Calculated properties

a free-standing (001) film of 6 cation layers cut from monoclinic (P21/c) Hf0.5Zr0.5O2, Hf and Zr in alternate planes, 2×1 cell, bare, doped with 1 N for O and 1 F for O per 53 Å² cell, dopants in the outermost cation layer at the face with the lower vacuum level before doping; PBEsol on r2SCAN+rVV10 geometries (remark: not checked against measurements); nitrogen dissolution energy (HF + NH3 in, H2O out) 0.804 eV per N; Δ(ΔE_vac) on doping (higher minus lower vacuum-level face of the undoped film) 0.12 eV
substrate-free HfO2 film with a thickness of 6 cation layers, cut parallel to the (010) plane of the polar Pca21 crystal, polar axis c, 2×1 cell, bare, doped with 2 N for O and 1 O vacancy per 53 Å² cell, dopants in the second cation layer at the face with the higher vacuum level before doping; r2SCAN on r2SCAN+rVV10 geometries (remark: not checked against measurements); nitrogen incorporation energy with uptake of NH3 and release of H2O 2.673 eV per N; Δ(ΔE_vac) on doping (higher minus lower vacuum-level face of the undoped film) -0.35 eV